Calculated properties

We ran r2SCAN meta-GGA on a neutral Sr vacancy in SrZnBiSb (space group C2/m) (32-atom cell, from the pure elements) (remark: doubtful) and found that its formation energy is 3.11 eV. We ran PET-OMAD-S (machine-learned potential) on the V$_{\mathrm{Sc}}^{0}$ defect in ScTiCu$_4$Al$_2$ (space group P4/mmm, #123) (vs. pure elements, 32 atoms/cell) and found that its formation energy is 2.41 eV. When the V$_{\mathrm{Ni}}^{0}$ defect (next to 8 Al, 2 Ni and 2 Pt) in TiPtNi$_3$Al$_5$ (space group P1, #1) (vs. pure elements, 30 atoms/cell) is calculated with DFT (PBEsol), the formation energy is 1.17 eV. We ran PET-MAD-S 1.6 (machine-learned potential) on the N$_{\mathrm{i}}^{0}$ defect in Ag$_7$Cu (space group Fm$\bar{3}$m, #225) (vs. pure elements, 32 atoms/cell) and found that its formation energy is 2.43 eV. When the V$_{\mathrm{Rb}}^{0}$ defect (12-fold site) in Rb$_3$CrH$_6$ (space group Fm$\bar{3}$m, #225) (vs. pure elements, 40 atoms/cell) is calculated with DFT-LDA (remark: doubtful: it includes the strain energy of another functional's geometry), the formation energy is 2.64 eV. When a neutral Ru vacancy in YRuGa (space group P-6m2) (36-atom cell, from the pure elements) is calculated with SOGGA (remark: doubtful: it includes the strain energy of another functional's geometry), the formation energy is 0.87 eV. When the Ti$_{\mathrm{Pt}}^{0}$ defect in ordered TiPtGe$_{0.25}$Si$_{0.75}$ (space group I$\bar{4}$2m, #121) (vs. pure elements, 24 atoms/cell) is calculated with DFT (PBEsol) (remark: doubtful: it includes the strain energy of another functional's geometry), the formation energy is 4.89 eV. We ran mBEEF on the V$_{\mathrm{Sc}}^{0}$ defect in Sc$_2$Ta$_3$C$_4$ (space group C2/m, #12) (vs. pure elements, 27 atoms/cell) (remark: doubtful: it includes the strain energy of another functional's geometry) and found that its formation energy is 4.89 eV. We ran MACE-MPA-0 (machine-learned potential) on the V$_{\mathrm{B}}^{0}$ defect (next to 2 N) in B$_4$N$_3$P (space group Amm2, #38) (vs. pure elements, 64 atoms/cell) and found that its formation energy is 0.22 eV. We ran r2SCAN meta-GGA on a neutral Ca interstitial in Ca2Pt3InAl4 (space group P-4m2) (30-atom cell, from the pure elements) and found that its formation energy is 2.47 eV. We ran mBEEF on the Co$_{\mathrm{i}}^{0}$ defect in half-Heusler NbCoGe (vs. pure elements, 48 atoms/cell) (remark: doubtful: it includes the strain energy of another functional's geometry) and found that its formation energy is 0.94 eV. When the As$_{\mathrm{Ag}}^{0}$ defect in Li$_2$CaAg$_2$As$_2$ (space group R$\bar{3}$m, #166) (vs. pure elements, 28 atoms/cell) is calculated with DFT (PBEsol), the formation energy is 0.85 eV. We ran DFT (PBEsol) on the V$_{\mathrm{Cu}}^{0}$ defect in Ti$_6$CuZn (space group P4/mmm, #123) (vs. pure elements, 32 atoms/cell) and found that its formation energy is 2.58 eV. We ran DFT (PBEsol) on a neutral S vacancy (next to 2 Cd and 2 Zn) in CdZn3S2Te2 (space group Pm) (32-atom cell, from the pure elements) and found that its formation energy is 2.73 eV. When the V$_{\mathrm{Sc}}^{0}$ defect in ScPt$_5$P (space group P4/mmm, #123) (vs. pure elements, 28 atoms/cell) is calculated with HSE06 hybrid DFT (remark: doubtful: it includes the strain energy of another functional's geometry), the formation energy is 5.74 eV. When the V$_{\mathrm{P}}^{0}$ defect in Fr$_2$GeP$_2$ (space group Ibam, #72) (vs. pure elements, 30 atoms/cell) is calculated with r2SCAN meta-GGA, the formation energy is 1.80 eV. When the Co$_{\mathrm{Ge}}^{0}$ defect in åkermanite-type Ba$_2$CoGe$_2$O$_7$ (vs. pure elements, 24 atoms/cell) is calculated with r2SCAN meta-GGA, the formation energy is 2.40 eV. We ran DFT (PBEsol) on a neutral Rh-on-Sn antisite in LuRhSn (space group P31m) (27-atom cell, from the pure elements) and found that its formation energy is 1.45 eV. When a neutral Cl vacancy in TcF2Cl2 (space group Cmmm) (30-atom cell, from the pure elements) is calculated with PET-OMat-S (machine-learned potential) (remark: doubtful: it includes the strain energy of another functional's geometry), the formation energy is 2.89 eV. When a neutral P interstitial in Ga4Al4N7P (space group Cm) (32-atom cell, from the pure elements) is calculated with r2SCAN meta-GGA, the formation energy is 5.23 eV. When the V$_{\mathrm{Al}}^{0}$ defect (next to 4 Al, 6 Cu and 2 Zr) in ZrCu$_7$Al$_5$ (space group Cm, #8) (vs. pure elements, 26 atoms/cell) is calculated with r²SCAN-L (remark: doubtful: it includes the strain energy of another functional's geometry), the formation energy is 2.17 eV. When the Ir$_{\mathrm{Zn}}^{0}$ defect (site 3 of 4) in IrCuZn$_6$ (space group Pmm2, #25) (vs. pure elements, 32 atoms/cell) is calculated with vdW-DF3-opt2 (remark: doubtful: it includes the strain energy of another functional's geometry), the formation energy is 0.13 eV. When the N$_{\mathrm{i}}^{0}$ defect in Mg$_{14}$GaSn (space group P$\bar{6}$m2, #187) (vs. pure elements, 32 atoms/cell) is calculated with optB86b-vdW (remark: doubtful: it includes the strain energy of another functional's geometry), the formation energy is -1.78 eV. We ran HSE06 hybrid DFT on the F$_{\mathrm{i}}^{0}$ defect in ordered InP$_{0.125}$As$_{0.75}$Sb$_{0.125}$ (space group Pmm2, #25) (vs. pure elements, 32 atoms/cell) (remark: doubtful: it includes the strain energy of another functional's geometry) and found that its formation energy is -1.67 eV.